Calculated properties

ordered Mg0.5Cd0.5Te (R3m, #160), (11-20) surface plane, thickness t = 9.3 Å | LDA | ionisation energy: 5.8 eV
c-silicon, (111) surface plane, 9.4-Å-thick slab passivated with hydrogen | r2SCAN | ionisation energy: 4.9 eV
GaIn2As2Sb (Imm2, #44), (010) surface plane, thickness t = 6.5 Å | SCAN | ionisation energy: 4.7 eV
titanium dioxide (TiO2), (100) thin film, around 9 Å in thickness | PBE | ionisation energy: 7.7 eV